Computed values

- Ta at the coincidence interface of Mo(110) with Ta-terminated WC-type TaN(0001), areal solute density 1/1.05 nm⁻², commensurate 15:14 surface cells, θ = 0.4°, ε(TaN) = 1.4%, -0.7%: r²SCAN (remark: not checked against measurements; an idealized interface, with no sites tried inside the TaN; the host has moments that may be an artifact) solute segregation energy to the free TaN fracture surface relative to a substitutional site in bulk Mo (negative if bound) 1.62 eV
- Al at the coincidence interface of Mo(110) with bcc Ta(110), one solute atom per 0.63 nm², matched at 9:8 surface cells, rotated by 19.5°, Ta strained by 1.1% and 1.1%: r²SCAN (remark: not checked against measurements; an idealized interface, with no sites tried inside the Ta; an atom of the conductor has entered the other material) E_seg,FS (solute, bulk Mo substitutional site to Mo fracture surface, negative if bound) -0.87 eV
- Cl at the Σ11 (113)[1-10] symmetric tilt grain boundary in bcc Mo, Γ = 1/0.99 atoms/nm²: r²SCAN (remark: not checked against measurements) free surface segregation energy E_seg (bulk Mo substitutional reference, most stable site on either fracture surface, exothermic negative) -6.69 eV
- interfacial Ni in the Mo(110)/Ti-TiN(111) coincidence interface (Ti-terminated TiN), areal solute density 1/0.98 nm⁻², commensurate 14:13 surface cells, θ = 0.8°, ε(TiN) = 0.2%, -2.7%: r²SCAN (remark: not checked against measurements; an idealized interface, with no sites tried inside the TiN) E_seg,FS (solute, bulk Mo substitutional site to Mo fracture surface, negative if bound) -0.86 eV